Simulation summary

[r2SCAN+rVV10] Ac2TeSe2 [P-3m1, #164]: closest Ac–Se contact distance = 3.03 Å, closest Ac–Te contact distance = 3.56 Å
[r2SCAN meta-GGA] Mg5Ag4Zn2 [P-1, #2]: closest Ag–Zn contact distance = 2.63 Å, closest Mg–Ag contact distance = 2.77 Å
[r2SCAN meta-GGA] CeIrGeH [P-6m2, #187]: closest Ir–H contact distance = 1.85 Å, closest Ce–H contact distance = 2.55 Å, closest Ir–Ge contact distance = 2.55 Å
[r2SCAN meta-GGA] Hf3Ni3PdAs4 [Pm]: closest Ni–As contact distance = 2.34 Å, closest Pd–As contact distance = 2.50 Å, closest Hf–As contact distance = 2.59 Å
[r2SCAN+rVV10] C6H5F [P43212, #96]: closest C–H contact distance = 1.08 Å, closest C–F contact distance = 1.36 Å
[r2SCAN meta-GGA] La2RhGa5 [Cmcm, #63]: closest Rh–Ga contact distance = 2.46 Å, shortest Ga–Ga distance = 2.55 Å, closest La–Ga contact distance = 3.14 Å
[r2SCAN meta-GGA] Rb3AcNb2O8 [P-3m1, #164]: closest Nb–O contact distance = 1.79 Å, closest Ac–O contact distance = 2.48 Å, closest Rb–O contact distance = 2.63 Å
[r2SCAN+rVV10] Ba2ZnBi2 [Ibam, #72]: closest Zn–Bi contact distance = 2.85 Å, closest Ba–Zn contact distance = 3.39 Å
[r2SCAN meta-GGA] Na2CaSbH [P4/mmm, #123]: closest Na–H contact distance = 2.32 Å, closest Ca–H contact distance = 2.51 Å, closest Ca–Sb contact distance = 3.28 Å
[r2SCAN meta-GGA] Cs2TmLuO4 [P-3m1, #164]: closest Lu–O contact distance = 2.28 Å, closest Tm–O contact distance = 2.28 Å, closest Cs–O contact distance = 3.05 Å
[r2SCAN meta-GGA] Ca5Ag4Ga [P4/mmm]: closest Ca–Ga contact distance = 3.16 Å, closest Ca–Ag contact distance = 3.18 Å
[r2SCAN+rVV10] K4HI2Cl [P2/m, #10]: closest K–H contact distance = 3.05 Å, closest K–Cl contact distance = 3.14 Å, closest K–I contact distance = 3.41 Å
[r2SCAN+U] RaMn2Cm2O7 [I4/mmm, #139]: closest Mn–O contact distance = 1.98 Å, Cm–O nearest-neighbor distance = 2.25 Å, closest Ra–O contact distance = 2.79 Å
[r2SCAN meta-GGA] Zr2VAu [P4/mmm, #123]: closest Zr–V contact distance = 2.90 Å, closest Zr–Au contact distance = 2.96 Å
[r2SCAN+rVV10] RbHgAsSe3 [P21/m, #11]: closest As–Se contact distance = 2.38 Å, closest Hg–Se contact distance = 2.64 Å, closest Rb–Se contact distance = 3.42 Å
[r2SCAN+rVV10] C8H10Ag2N6O4S [C2/c]: closest N–H contact distance = 1.02 Å, closest C–H contact distance = 1.08 Å, closest C–N contact distance = 1.33 Å, closest O–S contact distance = 1.48 Å, closest Ag–N contact distance = 2.22 Å
[r2SCAN meta-GGA] Ba2PdAu [Fm-3m, #225]: closest Ba–Au contact distance = 3.40 Å, closest Ba–Pd contact distance = 3.40 Å
[r2SCAN+rVV10] C15H11ClO4 [P21]: closest H–O contact distance = 0.98 Å, closest C–H contact distance = 1.08 Å, closest C–O contact distance = 1.22 Å, shortest C–C distance = 1.38 Å, closest C–Cl contact distance = 1.73 Å
[r2SCAN meta-GGA] Zr6PdZn [I4/mmm, #139]: closest Zr–Pd contact distance = 2.93 Å, closest Zr–Zn contact distance = 2.93 Å, shortest Zr–Zr distance = 3.18 Å
[r2SCAN+rVV10] Tl2Sc2TeS6 [C2/m, #12]: closest Sc–S contact distance = 2.59 Å, closest Te–S contact distance = 2.64 Å, closest Tl–S contact distance = 3.14 Å
[r2SCAN meta-GGA] Heusler LiNi2Ge [Fm-3m]: closest Li–Ni contact distance = 2.43 Å, closest Ni–Ge contact distance = 2.43 Å
[r2SCAN meta-GGA] Ti2TaMo2 [R-3m]: shortest Mo–Mo distance = 2.61 Å, closest Ti–Mo contact distance = 2.69 Å, closest Ta–Mo contact distance = 2.80 Å
[r2SCAN meta-GGA] CaSn3O(PO4)3 [P21/m, #11]: closest P–O contact distance = 1.49 Å, closest Sn–O contact distance = 1.98 Å, closest Ca–O contact distance = 2.27 Å
[r2SCAN+rVV10] PrFe(CN)6·4H2O [Cmcm, #63]: closest O–H contact distance = 0.97 Å, closest C–N contact distance = 1.16 Å, closest Fe–C contact distance = 1.90 Å, closest Pr–O contact distance = 2.45 Å
[r2SCAN meta-GGA] RuSbTe [Pmn21, #31]: closest Ru–Sb contact distance = 2.62 Å, closest Ru–Te contact distance = 2.64 Å
[r2SCAN meta-GGA] ScRuPtSn [I-4m2, #119]: closest Ru–Sn contact distance = 2.81 Å, closest Sc–Pt contact distance = 2.81 Å, closest Sc–Ru contact distance = 2.81 Å
[r2SCAN meta-GGA] NaYPd6O8 [Pm-3, #200]: closest Pd–O contact distance = 2.04 Å, closest Y–O contact distance = 2.41 Å, closest Na–O contact distance = 2.58 Å
[r2SCAN meta-GGA] NbGe [Cmcm]: closest Nb–Ge contact distance = 2.63 Å
[r2SCAN meta-GGA] YbIrSi [Pnma]: closest Ir–Si contact distance = 2.45 Å, closest Yb–Si contact distance = 2.92 Å
[r2SCAN meta-GGA] ScNi2Pd [P4/mmm, #123]: closest Ni–Pd contact distance = 2.67 Å, closest Sc–Ni contact distance = 2.67 Å
[r2SCAN+U] Na2NiNpO6 [I4/mmm, #139]: closest Ni–O contact distance = 1.87 Å, closest Np–O contact distance = 1.92 Å, closest Na–O contact distance = 2.76 Å
[r2SCAN meta-GGA] Y2Pt4AlSi3 [P-4m2, #115]: closest Pt–Si contact distance = 2.36 Å, closest Pt–Al contact distance = 2.48 Å, closest Y–Pt contact distance = 3.16 Å